With transition-state theory on ωB97M-V//PBE0-D3(BJ), we obtain for the gas-phase reaction TiCl3(NHMe) → TiHCl3 + HN=CH2 (remark: not checked against measurements; the saddle lies below the separated products) a log10 of the high-pressure-limit rate constant in s⁻¹ at 200 °C of -10.0, a log10 of the high-pressure-limit rate constant in s⁻¹ at 300 °C of -6.0 and a log10 of the high-pressure-limit rate constant in s⁻¹ at 400 °C of -3.1.

With r2SCAN, we obtain for an O atom (bonded to 3 In and 1 Zn at 2.14 to 2.41 Å) in amorphous In-Zn oxide (In:Zn = 1:1) (defect-free, quenched sample 3) (remark: such values missed their lab check; a learned potential made the glass) a ¹⁷O quadrupolar coupling constant C_Q of 3.84 MHz and a quadrupolar asymmetry parameter η_Q of 0.69.

With transition-state theory on optB88-vdW//r²SCAN+rVV10, we obtain for the reaction Ru(tmm)(CO)2* + H2 → Ru(tmm)(CO)2(H2) (which leaves the surface) on amorphous Si3N4 with 4.3 NH2 and 4.3 NH per nm², carrying the product of Ru(tmm)(CO)3 → Ru(tmm)(CO)2* + CO (1.16 nm² cell, gas at 10 Pa) (remark: not checked against measurements; a higher saddle may lie on the way; its edge-sharing tetrahedra may be unusually reactive; one patch of a glass that a learned potential made; the slab has a lower form) an Arrhenius activation energy of the reaction from the adsorbed state at 250 °C of 0.92 eV, a log10(k/s⁻¹) from the adsorbed state at 250 °C of 3.9, a log10 of the reverse rate constant in s⁻¹ at 250 °C of 7.9 and a log10 of the reactive sticking coefficient at 250 °C of -8.9.

With HSE06 on r²SCAN geometries, we obtain for a Ga atom (bonded to 4 O; 3.52 Å from the defect) at interstitial H (charge +1; as a hydroxyl; nearest metals Zn at 2.3 Å, Zn at 2.4 Å, Zn at 2.5 Å, Zn at 2.8 Å and Zn at 3.2 Å) in amorphous Ga-Zn oxide (Ga:Zn = 1:1) (remark: such values missed their lab check; a learned potential made the glass) a ⁷¹Ga QCC (C_Q) of 13.6 MHz.

With DLPNO-CCSD(T)/CBS//B3LYP-D4 plus ωB97M-V/SMD solvation, we obtain for the wet-etch step in which HF in water breaks the Si–Si bond of the SiH3-SiH3 model of silicon (3 further explicit waters, etchant at 1 mol/L, an alternative to the lowest path found, direct path with no adduct) (remark: this method missed its lab check) a ΔG‡ at 25 °C (maximum rise in G from the reactants or any prior minimum) of 126.2 kJ/mol.

Calculations on a Zn atom (bonded to 4 O; 3.33 Å from the defect) at an O vacancy holding one H (charge -1; as H on metal; the missing O was bonded to 1 Ga and 2 Zn; nearest metals Ga at 1.7 Å, Zn at 1.9 Å, Zn at 2.1 Å, Ga at 3.2 Å and Ga at 3.6 Å) in amorphous InGaZnO4 with r2SCAN (remark: not checked against measurements; a learned potential made the glass; it may ionize in a larger cell; metals trap two of the electrons, and in HSE06 such forms are almost never as stable as charge +1; without the cell's charged background, about 0.2 eV higher per unit of positive charge; with the core hole its sign may differ) yield a Zn 1s binding energy shift without final-state effects, relative to the Zn average in the defect-free film of 0.02 eV and a ΔE_B(Zn 1s, initial state) with respect to the same site in the defect-free cell of 0.07 eV.

With scalar-relativistic r²SCAN, we obtain for a two-atom system of uncharged Ar and Ga in free space (lowest electronic state found) an energy gap between the two lowest electronic configurations found at 3 Å of 0.44 eV and an energy gap between the two lowest electronic configurations found at 3.25 Å of 0.26 eV.

Calculations on an O atom (of a hydroxyl; neighbours In at 2.13 Å (which has 6 O), In at 2.27 Å (6 O), In at 2.30 Å (6 O); H at 1.003 Å; 1.0 Å from the defect) at interstitial H (charge +1; as a hydroxyl; nearest metals In at 2.5 Å, In at 2.7 Å, In at 2.7 Å, In at 2.9 Å and In at 3.0 Å) in amorphous InGaO_x (In/Ga = 3/1) with LAK ΔSCF on r²SCAN geometries (remark: a learned potential made the glass; includes a lasting rearrangement of the glass; without the cell's charged background, about 0.2 eV higher per unit of positive charge) yield a core-electron binding energy shift ΔCEBE of O 1s from the O mean in the defect-free film of 1.66 eV.